Calculations on CsMg4PAs2 [P4/mmm, tetragonal] with HSE06 yield a theoretical smallest valence-to-conduction band gap at the same k-point of 2.026 eV.
With r2SCAN+SOC, we obtain for Ti5Mo3 [Pmm2, orthorhombic] a mean atomic volume of 16.4 Å³/atom.
With r2SCAN, we obtain for KH2I [Pmmn, orthorhombic] a directionally averaged hole effective mass (harmonic mean) of 1.433 m_0.
Calculations on Hf2Pb [Cmcm] with SG4 yield a mean atomic volume of 21.8 Å³/atom.
Calculations on Al4Se3S2 [C2/m] with r2SCAN yield a lowest q = 0 optical phonon frequency ν_opt (minus sign if imaginary) of 100.8 cm⁻¹.
With r2SCAN, we obtain for Mo2SiGe [Cmmm, orthorhombic] a mean atomic volume of 14.9 Å³/atom.
With vdW-DF3-opt2, we obtain for Ba2SnGe [Amm2, orthorhombic] a near-Fermi-level density of states (DOS, window half-width ≈ 0.2 eV) of 0.388 states/eV per atom and an average Fermi velocity of 3.103 10⁵ m/s.
Calculations on PdInBi [P63mc, hexagonal] with PET-OMat-S (machine-learned potential) yield a lowest q = 0 optical phonon frequency ν_opt (minus sign if imaginary) of 38.26 cm⁻¹.